One impact of a neutral 25 eV Xe atom on amorphous SiO2 grafted with 4.1 Si-CH3 per nm² (incident along the normal, aimed at a point 0.1 Å from the highest Si atom, on a line that passes 1.28 Å from H 1.7 Å above the top and 1.40 Å from C 0.8 Å above the top, slab at 0 K, at the moment of the greatest force on the projectile) was studied in r2SCAN molecular dynamics (remark: one trajectory, not a mean; a learned potential made the glass), where its force on the projectile equals 20.2 eV/Å, its distance from the projectile to the nearest Si atom equals 2.02 Å and its depth of the projectile (below the host's highest atom, negative above it) equals -1.29 Å.